r2SCAN+U run on SrNiCo2O6 (C2/m, no. 12) finished: magnetization M = 0.00 μ_B/atom